{"formula": "LiZn12", "sg": "I4/mmm", "xc": "r2SCAN", "volume [Å³ per atom]": 15.0}